DFT results

CaAg4Sb2 [R-3m]; r2SCAN meta-GGA (remark: metallic, and in good metals electrons carry most of the heat); K/G: 4.04; longitudinal sound velocity: 3.23 km/s; shear-wave speed c_s: 1.39 km/s; average elastic wave velocity v_m: 1.57 km/s; Θ_D: 166 K; minimum phonon thermal conductivity: 0.42 W m-1 K-1